Computed values

According to r2SCAN, monoclinic AsSe$_{2}$ (P2$_{1}$) has an incompressibility of 11 GPa.
According to r2SCAN, orthorhombic Co$_{9}$Mn$_{7}$B$_{4}$ (Cmmm) has a net magnetization of 1.18 Bohr magnetons per atom.